Calculated properties

crystal	system	method	remark	result
CH3 adsorbed on Co/Si-terminated CoSi2(110)	A = 1.21 nm²	RPBE//rev-vdW-DF2	not checked against measurements	average chemisorption or physisorption energy per adsorbate at 0.8 per nm², negative if bound -1.82 eV; average chemisorption or physisorption energy per adsorbate at 3.3 per nm², negative if bound -1.68 eV; average chemisorption or physisorption energy per adsorbate at 4.9 per nm², negative if bound -1.66 eV; average chemisorption or physisorption energy per adsorbate at 6.6 per nm², negative if bound -1.56 eV; average chemisorption or physisorption energy per adsorbate at 8.2 per nm², negative if bound -1.44 eV; average chemisorption or physisorption energy per adsorbate at 9.9 per nm², negative if bound -1.32 eV
adsorbed NO on the (321) surface of molybdenum	A = 1.11 nm²	optB88-vdW//rev-vdW-DF2	the surface itself rearranges; lies above a mixture of thinner and denser layers in rev-vdW-DF2	average chemisorption or physisorption energy per adsorbate at 14.4 per nm², negative if bound -2.83 eV
an adlayer of CO on Si-terminated TiSi(210) (axes b < c < a)	0.97 nm² cell	RPBE//rev-vdW-DF2	not checked against measurements	average chemisorption or physisorption energy per adsorbate at 1.0 per nm², negative if bound -0.77 eV; average chemisorption or physisorption energy per adsorbate at 2.1 per nm², negative if bound -0.78 eV; average chemisorption or physisorption energy per adsorbate at 4.1 per nm², negative if bound -0.87 eV; average chemisorption or physisorption energy per adsorbate at 6.2 per nm², negative if bound -0.88 eV; average chemisorption or physisorption energy per adsorbate at 8.2 per nm², negative if bound -0.81 eV; average chemisorption or physisorption energy per adsorbate at 9.2 per nm², negative if bound -0.72 eV
adsorbed NO on the (10-15) surface of ruthenium	A = 1.35 nm²	rev-vdW-DF2	-	average chemisorption or physisorption energy per adsorbate at 0.7 per nm², negative if bound -3.22 eV; average chemisorption or physisorption energy per adsorbate at 3.0 per nm², negative if bound -3.08 eV; average chemisorption or physisorption energy per adsorbate at 4.4 per nm², negative if bound -3.01 eV; average chemisorption or physisorption energy per adsorbate at 5.9 per nm², negative if bound -2.97 eV; average chemisorption or physisorption energy per adsorbate at 7.4 per nm², negative if bound -2.87 eV; average chemisorption or physisorption energy per adsorbate at 8.9 per nm², negative if bound -2.81 eV
atomic zinc overlayer on the cobalt (0001) surface	A = 0.85 nm²	rev-vdW-DF2	not checked against measurements	average chemisorption or physisorption energy per adsorbate at 1.2 per nm², negative if bound -1.40 eV; average chemisorption or physisorption energy per adsorbate at 11.8 per nm², negative if bound -1.55 eV; average chemisorption or physisorption energy per adsorbate at 14.1 per nm², negative if bound -1.57 eV; average chemisorption or physisorption energy per adsorbate at 16.5 per nm², negative if bound -1.55 eV; average chemisorption or physisorption energy per adsorbate at 18.8 per nm², negative if bound -1.56 eV
adsorbed NO on the (111) surface of iridium	A = 1.03 nm²	rev-vdW-DF2	lies above a mixture of thinner and denser layers in rev-vdW-DF2	average chemisorption or physisorption energy per adsorbate at 12.6 per nm², negative if bound -1.89 eV; average chemisorption or physisorption energy per adsorbate at 13.6 per nm², negative if bound -1.74 eV
an adlayer of NO on Si-terminated tetragonal MoSi2(112)	1.24 nm² cell	optB88-vdW//rev-vdW-DF2	not checked against measurements	average chemisorption or physisorption energy per adsorbate at 0.8 per nm², negative if bound -2.59 eV
adlayer of NH3 on Si-terminated IrSi(011) (axes b < a < c)	A = 1.57 nm²	rev-vdW-DF2	not checked against measurements	average chemisorption or physisorption energy per adsorbate at 0.6 per nm², negative if bound -1.26 eV; average chemisorption or physisorption energy per adsorbate at 2.5 per nm², negative if bound -1.10 eV; average chemisorption or physisorption energy per adsorbate at 3.8 per nm², negative if bound -0.89 eV
adlayer of dmbd on Al-terminated RuAl(100)	1.07 nm² cell, dmbd: 2,3-dimethylbutadiene	r2SCAN+rVV10//rev-vdW-DF2	not checked against measurements	average chemisorption or physisorption energy per adsorbate at 0.9 per nm², negative if bound -1.93 eV; average chemisorption or physisorption energy per adsorbate at 1.9 per nm², negative if bound -1.74 eV; average chemisorption or physisorption energy per adsorbate at 2.8 per nm², negative if bound -1.53 eV
adlayer of chd on Rh(211)	1.78 nm² cell, chd: 1,3-cyclohexadiene	RPBE//rev-vdW-DF2	not checked against measurements; lies above a mixture of thinner and denser layers in rev-vdW-DF2	average chemisorption or physisorption energy per adsorbate at 2.8 per nm², negative if bound -0.41 eV
Si-terminated C54-TiSi2(111) with an adlayer of C6H6	A = 1.82 nm²	r2SCAN+rVV10//rev-vdW-DF2	not checked against measurements	average chemisorption or physisorption energy per adsorbate at 0.6 per nm², negative if bound -0.49 eV; average chemisorption or physisorption energy per adsorbate at 1.1 per nm², negative if bound -0.49 eV; average chemisorption or physisorption energy per adsorbate at 1.7 per nm², negative if bound -0.50 eV; average chemisorption or physisorption energy per adsorbate at 2.2 per nm², negative if bound -0.52 eV; average chemisorption or physisorption energy per adsorbate at 3.3 per nm², negative if bound -0.29 eV
an adlayer of N(CH3)3 on Al/Co-terminated CoAl(110)	0.91 nm² cell	rev-vdW-DF2	not checked against measurements	average chemisorption or physisorption energy per adsorbate at 1.1 per nm², negative if bound -0.93 eV; average chemisorption or physisorption energy per adsorbate at 2.2 per nm², negative if bound -0.75 eV